Calculated properties

r2SCAN+rVV10 run on clean GaAs(110) slab, Si atom (bonded to 4 O) of intact adsorbed Si(OEt)4, θ = 0.74 nm⁻² finished: d_min(Si–O) = 1.61 Å, largest bonded Si–O distance = 1.66 Å, height z (z = 0 at the top heavy atom of the adsorbate-free surface) = 2.3 Å
r2SCAN+rVV10 run on bare NiSi (010) substrate (Pnma axes, b < a, c), Si atom (bonded to 4 O) of intact adsorbed Si(OEt)4, θ = 0.44 nm⁻² (remark: the thin slab distorts; the surface is metastable, as it has a lower form) finished: d_min(Si–O) = 1.61 Å, largest bonded Si–O distance = 1.68 Å, height z (z = 0 at the top heavy atom of the adsorbate-free surface) = 2.7 Å